## Ti3In (Pm-3n)
DFT-LDA results
ΔEf: -0.21 eV atom⁻¹